We ran HSE06 hybrid DFT on BaPdO3 [P63mc] (remark: doubtful) and found that its direction-averaged hole mass m_h (harmonic mean) is 3.381 m_0. When the (001) FeSbTe surface [P2₁/c, #14] (slab thickness = 5.9 Å) is calculated with r2SCAN meta-GGA, the magnetic moment is 0.72 μB/atom. We ran r2SCAN meta-GGA on K₃Cs₃Te₂SSe₃ [R3, #146] and found that its speed of sound (shear waves, polycrystal) is 1.406 km s⁻¹ and its Debye temperature from elastic constants is 133.6 K. We ran HSE06 hybrid DFT on Co_Pd in InPd₃ [Pm-3m, #221] (sublattice concentration 1/24) and found that its density of states within about 0.4 eV of the Fermi energy is 0.362 states/eV per atom, its degree of spin polarisation around E_F is -4.58 %, its net μ_spin per cell is 3.073 μB and its largest atomic spin magnetic moment is 2.610 μB. We ran HSE06 hybrid DFT on the (10-10) ZnCd₂S₃ surface [P6₃mc, #186] (slab thickness = 3.5 Å) and found that its average nearest-neighbor distance is 2.363 Å, its slab thickness between the outermost nuclei is 1.930 Å and its closest atom–atom distance is 2.254 Å. We ran r2SCAN meta-GGA on the (11-20) PdIr₂Fe surface [R-3m, #166] (slab thickness = 4.0 Å) and found that its workfunction is 4.55 eV. We ran DFT-LDA on the (11-20) In₄P₃Sb surface [R3m, #160] (slab thickness = 10.7 Å) and found that its EA is 4.37 eV. When Hg_Cd (site 1 of 4) in Cd₄Mg₃Se₂Te₅ [P1, #1] (sublattice concentration 1/8) is calculated with HSE06 hybrid DFT (remark: doubtful: it includes the strain energy of another functional's geometry), the substitution energy is 0.65 eV. We ran r2SCAN meta-GGA on neutral V_Al in Al₂Ti₆O [Fm-3m, #225] (36 atoms/cell) (remark: doubtful: the moment doesn't fit the electron count, so bands are partly filled on this k-mesh) and found that its net μ_spin per cell is 3.887 μB and its largest atomic spin magnetic moment is 0.184 μB. We ran MACE-MPA-0 (machine-learned potential) on Sb4SiSe2S6 [R3m] and found that its heat of formation is -0.29 eV per atom. We ran sX-LDA on the (100) Al₃GaInP₅ surface [Imm2, #44] (slab thickness = 7.8 Å) and found that its VBM depth below vacuum is 5.89 eV. We ran DD-RSH-CAM on neutral Clᵢ in K₂RbCsCl₄ [P2/m, #10] (32 atoms/cell) (remark: doubtful) and found that its calculated widest gap in the density of states around E_F is 4.719 eV. When the (11-20) Al₄PtRu₃ surface [R-3m, #166] (slab thickness = 8.4 Å) is calculated with DFT (PBEsol), the workfunction is 4.84 eV. When V₄Se₇S [P3m1, #156] is calculated with PBEsol+DMFT, the highest long-lived on-site d-electron moment in the paramagnetic (PM) phase is 0.852 μB, the max. instantaneous d moment is 1.977 μB and the quasiparticle mass renormalization is 1.820. We ran HSE06 hybrid DFT on the (11-20) surface of CdInSbS [R3m] (8.8 Å film) and found that its EA is 3.65 eV. We ran optB86b-vdW on Zn_Cu in CuYOSe [P4/nmm, #129] (sublattice concentration 1/8) (remark: doubtful: it includes the strain energy of another functional's geometry) and found that its substitution energy is 1.11 eV. We ran DFT (PBEsol) on Ge_C (site 5 of 8) in Ti₃Si₅C₈ [R3m, #160] (12.5% Ge substitution) and found that its lattice parameter along the a axis is 3.165 Å, its c is 68.70 Å, its avg. dopant–NN distance (4 neighbors) is 2.640 Å and its change in cell volume per atom is 10.38 %. When neutral Oᵢ in Fe₂P₂O₇ [P2₁/c, #14] (44 atoms/cell) is calculated with DFT (PBEsol), the calculated occupied-unoccupied gap is 0.029 eV. When neutral V_Al (site 1 of 4) in Al [P31m, #157] (supercell size: 54 atoms, reference: pure elements) is calculated with HSEsol (remark: doubtful: it includes the strain energy of another functional's geometry), the E_form is 0.59 eV. When P_S (site 4 of 4) in VWTa₂S₈ [P-6m2, #187] (sublattice concentration 1/24) is calculated with r²SCAN+D3(BJ), the lattice parameter along the a axis is 3.259 Å, the c is 24.34 Å, the avg. dopant–NN distance (3 neighbors) is 2.417 Å and the change in cell volume per atom is 0.066 %. When Sr₃Ba₃S₂Te₂Se₂ [P2/m, #10] is calculated with GLLB-SC, the direction-averaged hole mass m_h (harmonic mean) is 0.544 m_0. We ran DFT (PBEsol) on Zn_Mo (site 2 of 2) in beta-MoMgO₄ (sublattice concentration 1/4) (remark: doubtful: the cell isn't fully relaxed) and found that its substitution energy is 10.88 eV. We ran DFT (PBEsol) on a neutral Zn vacancy in Ni9ZnSi2 [P4/mmm] (48-atom cell) and found that its density of states within about 0.4 eV of the Fermi energy is 0.989 states/eV per atom, its degree of spin polarisation around E_F is -21.97 %, its net μ_spin per cell is 7.605 μB and its largest atomic spin magnetic moment is 0.421 μB. When Cu2InGaSe4 [I-4] is calculated with r2SCAN meta-GGA, the incompressibility is 27 GPa. When neutral V_As (site 5 of 5) in Al₃Ga₄P₂As₅ [Cm, #8] (42 atoms/cell) is calculated with DFT (PBEsol), the net μ_spin per cell is 1 μB and the largest atomic spin magnetic moment is 0.128 μB. We ran HSE06 hybrid DFT on Pb₂Sr₂Sb₂O [I4mm, #107] and found that its calculated energy gap is 0.66 eV. When the (110) surface of Zr2TiAl [Fm-3m] (7.2 Å film) is calculated with r2SCAN meta-GGA, the surface energy σ is 1.74 J/m2. We ran DFT (PBEsol) on neutral V_Lu in a sheet of ScLuS₂Br₂ (supercell size: 36 atoms, reference: pure elements) and found that its E_form is 9.52 eV. When neutral V_P (next to 2 B) in AlB₂P₂As [Cmc2₁, #36] (supercell size: 72 atoms, reference: pure elements) is calculated with r2SCAN meta-GGA, the E_form is 2.81 eV. We ran MS-PBEl on Ga₂SiTe [I-42d, #122] and found that its electron effective mass m* is 0.17 m_0. We ran r2SCAN meta-GGA on the (101) Mg₂GeSe₄ surface [I-42m, #121] (slab thickness = 10.5 Å) and found that its calculated energy gap is 2.19 eV. Measurements on bulk Mg2GeSe4 (orthorhombic, Pnma) find a band gap of 2.02 eV (single crystal). When neutral Nb_Pt (next to 12 Pt) in Pt₇Nb [C2/m, #12] (32 atoms/cell) is calculated with r2SCAN meta-GGA, the average outward relaxation of the first-neighbor shell around the defect is -0.028 Å and the maximum atomic displacement in the host lattice is 0.055 Å.